DFT results

Formula  Space group  Functional  Result
orthorhombic LaNiNb₂N₄  Cmcm  r²SCAN  average net Bader charge per La atom 1.80 e; average net Bader charge per Ni atom 0.42 e; average net Bader charge per Nb atom 2.13 e; average net Bader charge per N atom -1.62 e
orthorhombic cobalt disulphide  Pnma  r²SCAN  average net Bader charge per Co atom 0.75 e; average net Bader charge per S atom -0.37 e
monoclinic Pd₅PtCu₆  C2/m  r²SCAN  average net Bader charge per Pd atom -0.19 e; average net Bader charge per Pt atom -0.47 e; average net Bader charge per Cu atom 0.24 e
monoclinic Ag₃Zn₃Al₂  C2/m  r²SCAN  average net Bader charge per Ag atom -0.66 e; average net Bader charge per Zn atom -0.01 e; average net Bader charge per Al atom 1.01 e